## reduced-density amorphous SiO2, reaction Si-O + H2 → Si-H + H-O of one molecule with one Si-O bond, for cleavage of one 1.62 Å bond selected for a low transition-state energy, where the attacked Si has 4 O neighbors and the departing O has 2 Si neighbors, with an Si–O–Si angle of 129°
PBE0-D3(BJ) on r2SCAN+rVV10 geometries results
remark: the same calculation in r2SCAN+rVV10 missed its lab check on reaction energies; the glass is a bond-switching model
reaction energy (from the free gas and the empty glass, negative if favourable): 1.32 eV

## cubic SrTiO3 (Pm-3m) containing 1.0×10²¹ cm⁻³ substitutional Nb on Ti sites (6.25% site fraction), neutral dopants in a periodic supercell, undoped r2SCAN lattice parameters, without SOC
HSE06 on r2SCAN geometries results
remark: this method missed its lab check; forms that distort the whole host were lower
calculated change in the band gap (undoped host with as many electrons in jellium): 0.056 eV
optical effective mass (undoped host with as many electrons in jellium): 0.682 m_e
unscreened plasma energy (undoped host with as many electrons in jellium): 1.46 eV

## Ir(C2H4)2Cp adsorbed on Ir(111) precovered with 7.4 O per nm², lateral cell area: 1.61 nm²
rev-vdW-DF2 results
shortest bond from adsorbate C to surface Ir: 2.15 Å
longest Ir-C bond length within the adsorbate: 2.33 Å
longest C-C bond length within the adsorbate: 1.46 Å
Ir-H bond length within the adsorbate: 1.82 Å
C-H bond length within the adsorbate: 1.22 Å

## gaseous Ti(NMe2)(OH)3, name: (dimethylamido)trihydroxotitanium
binary-encounter-Bethe (BEB) theory on G0W0 levels//ωB97X-D3(BJ) results
remark: not checked against measurements
total electron-impact ionization cross section at 70 eV: 18.5 Å²
total electron-impact ionization cross section at 100 eV: 18.5 Å²
total electron-impact ionization cross section at 200 eV: 15.3 Å²
total electron-impact ionization cross section at 500 eV: 9.28 Å²
total electron-impact ionization cross section at 1000 eV: 5.70 Å²

## one chlorine atom introduced into the amorphous Ru37Ta37N26 structure, in one cell, at the highest saddle of the easiest endless path, with nearby atoms Ru 2.25, Ru 2.26, Ru 2.33, Ru 2.37, Ru 2.44, Ta 2.47 Å away, without zero-point energy
DFT (r2SCAN) results
remark: not checked against measurements; a site's energy may be too low, if the glass itself settled; a most stable site has a host atom moved to another place, and a lower one may have been missed; an unconverged hop may be higher; for H in metallic glasses such barriers are mostly above the measured ones; a learned potential made the glass
activation energy of diffusion: 3.55 eV

## amorphous oxide with a metal composition of In:Ga:Zn = 1:3:2, O atom (bonded to 2 Ga and 1 Zn; 3.62 Å from the defect) at interstitial H (charge +1; as a hydroxyl; nearest metals Ga at 2.3 Å, Zn at 2.4 Å, Zn at 2.5 Å, Zn at 2.7 Å and Ga at 2.9 Å)
DFT (r2SCAN) results
remark: not checked against measurements; a learned potential made the glass; includes a lasting rearrangement of the glass; without the cell's charged background, about 0.2 eV higher per unit of positive charge; with the core hole its sign may differ
initial-state O 1s binding-energy shift (relative to its element's mean in the defect-free film): -0.02 eV
initial-state O 1s binding-energy shift (relative to the same atom without the defect): 0.00 eV

## Ru at the Σ5 (001) twist grain boundary in fcc Cu, substituting for Cu 2.8 Å from the boundary plane, one solute atom per 0.64 nm²
DFT (r2SCAN) results
remark: this method missed its lab check
segregation energy from a substitutional site in bulk Cu (negative if bound): -0.04 eV

## reaction [CH3][N]1[SiH]2[N]([CH3])[C]12[CH3]* → cyclo[C(CH3)N(CH3)SiHN(CH3)]* on Co(0001)
r2SCAN+rVV10//rev-vdW-DF2 results
remark: not checked against measurements
reaction energy (each species adsorbed separately): 0.47 eV